Simulation summary

* Ir3Zr5 (space group P6_3/mcm), recoil-free γ-ray resonance absorption by iridium-193: DFT-r2SCAN isomer shift against Ir metal (Ir) 2.13 mm/s